DFT results

Task: estimate the DFT-LDA result for Ni at the Σ3(112)[1-10] symmetric tilt GB in fcc Rh (Rh-site substitution, solute areal density 5.65 nm⁻²) (remark: the functionals differ on the solute's moment).
Answer: Ni solute magnetic moment 0.00 μ_B